First-principles data

With PET-OMat-S (machine-learned potential), we obtain for Na2Te [Fm-3m] (-1% uniaxial strain along [001]) an elastic strain energy of 0.219 meV atom⁻¹ and a uniaxial stress (tension positive) of -0.218 GPa.